Calculated properties

- thermal ALD of Mo on Mo(111) from MoCp(CO)2(NO), then NH3, doses: 10 Pa for 2 s then 100 Pa for 10 s, with 5 s purges: a mean-field microkinetic model on rev-vdW-DF2 (worse than guessing on published processes) (remark: this model missed its lab check; the precursor already loosens a ligand as it lands; the model has no sink for the precursor's carbon, so any that stays limits growth; saturation is unsure, as dense layers rebuild the surface; no growth of Mo, with solid C favoured; that may be false, as this functional puts deposition too far uphill) net Mo GPC at 100 °C 0.00 atoms/nm², net Mo GPC at 200 °C 0.00 atoms/nm²